Calculated properties

hydroxyl-terminated α-Al2O3(0001) at a bridging OH coverage of 15.3 nm⁻², C atom (bonded to H, O and 2 C; C-O 1.41 Å, C-C 1.52 Å) of intact adsorbed Ti(OiPr)4, adsorption density 0.73 nm⁻² / r²SCAN ΔSCF on r²SCAN+rVV10 geometries (remark: not checked against measurements) / core-level C 1s binding-energy shift (relative to C bonded to H, O and 2 C in gaseous Ti(OiPr)4) -0.17 eV
supported Co cluster of 4 atoms on α-SiO2(101) (cristobalite) with 4.9 single SiOH/nm², minimum-energy configuration found, non-reacted with the surface / r²SCAN+rVV10 (remark: this method missed its lab check; rests on an intact structure that is metastable against reacting with the surface; the reference is hcp Co, though this method puts fcc lower) / ΔE per atom relative to bulk metal 2.65 eV
TaP (space group I41md), decohesion between adjacent (100) planes, NbAs-type structure, a cut that shares one atomic plane's atoms between the two sides, with P outermost on one side and Ta and P on the other / PBEsol on rescaled r²SCAN geometries (remark: not checked against measurements; may be of another magnetic state) / sum of the unrelaxed surface energies of the two cleavage faces (γ1 + γ2) 6.57 J/m^2 / maximum traction under rigid separation (estimated at the r2SCAN peak-traction opening) 44.0 GPa
bare Rh(111) slab, C atom (in C4H10NSi; bonded to 2 H, N and C; one of 2 alike) of reacted SiH3(NEt2) (split into C4H10NSi (on Rh) and 3 × H (on Rh)), adsorption density 1.01 nm⁻² / r²SCAN+rVV10 (remark: other products may be lower) / shortest C–H bond length 1.09 Å / C-H bond length (max) 1.10 Å / bond length d(C-N) 1.47 Å / d(C–C) 1.52 Å / height h above the top non-H atom of the adsorbate-free slab 4.0 Å